Calculated properties

compound & system & method & remark & E(0/-1) − E$_V$, with E$_V$ of amorphous InGa$_3$Zn$_2$O$_8$ [eV] & (0/-1) charge transition level below the CBM of amorphous InGa$_3$Zn$_2$O$_8$ [eV] & E(0/-1) − E$_V$, with E$_V$ of amorphous Al$_2$O$_3$ [eV] & (0/-1) charge transition level below the CBM of amorphous Al$_2$O$_3$ [eV] \\
\hline
interstitial oxygen near the interface between amorphous Al$_2$O$_3$ and the underlying amorphous InGa$_3$Zn$_2$O$_8$ & site in a-InGa$_3$Zn$_2$O$_8$ at 1.6 Å from interface no. 2, bound to 1 O in the +2 state and to 2 Ga plus 1 Zn in the -2 state & HSE06 hybrid DFT & one site in one model; a metastable level; the glass itself may hold the carrier; includes a wider rearrangement of the stack; this method missed its lab check & 2.31 & 0.55 & 1.93 & 3.51 \\